{"formula": "ordered CsFe2Sb0.5P1.5", "sg": "Amm2", "xc": "HSE06", "density of states within about 0.4 eV of the Fermi level [states/eV per atom]": 0.520}